With r²SCAN, we obtain for Cs$_2$LaReO$_6$ (No. 225) a calculated density of 6.92 g/cm3, a ΔE vs. competing phases of 59 meV/atom and a cohesive energy of 5.35 eV/atom. With r²SCAN, we obtain for Mg$_4$TlSb$_3$ (No. 123) a calculated density of 4.65 g/cm3, a ΔE vs. competing phases of 42 meV/atom and a cohesive energy of 2.46 eV/atom. With r²SCAN+rVV10, we obtain for Cu$_3$PtTe$_2$I$_3$ (No. 164) a calculated density of 7.10 g/cm3, a ΔE vs. competing phases of 26 meV/atom and a cohesive energy of 3.34 eV/atom. Calculations on Na$_4$CuNiS$_4$ (No. 23) with r²SCAN yield a calculated density of 2.87 g/cm3, a ΔE vs. competing phases of 24 meV/atom and a cohesive energy of 3.39 eV/atom. Calculations on CaIn2Te2I2 (P3m1) (no spin) with r²SCAN+rVV10 yield a calculated density of 4.90 g/cm3 and a cohesive energy of 3.24 eV/atom. Calculations on MnHfO$_3$ (No. 161) with r²SCAN+U yield a calculated density of 7.76 g/cm3 and a ΔE vs. competing phases of 15 meV/atom. Calculations on Li$_2$Sr$_2$MnN$_4$ (No. 9) with r²SCAN yield a calculated density of 3.92 g/cm3, a ΔE vs. competing phases of 31 meV/atom, a cohesive energy of 4.01 eV/atom and a Fermi-level density of states of 0.32 per eV per atom. Calculations on KSrVO$_4$ (No. 62) with r²SCAN yield a calculated density of 3.72 g/cm3, a ΔE vs. competing phases of -41 meV/atom and a cohesive energy of 5.55 eV/atom. Calculations on Bi$_2$HgTe$_3$ (No. 166) with r²SCAN+rVV10 yield a calculated density of 7.92 g/cm3 and a cohesive energy of 2.40 eV/atom. Calculations on GdRuBeB$_3$ (No. 65) with r²SCAN yield a calculated density of 7.59 g/cm3, a cohesive energy of 5.93 eV/atom and a Fermi-level density of states of 0.30 per eV per atom. Calculations on TlSnSbO$_6$ (No. 102) with r²SCAN+rVV10 yield a calculated density of 7.95 g/cm3 and a cohesive energy of 4.36 eV/atom. Calculations on HgNiO$_2$ (No. 166) with r²SCAN+U yield a calculated density of 9.34 g/cm3 and a ΔE vs. competing phases of 12 meV/atom.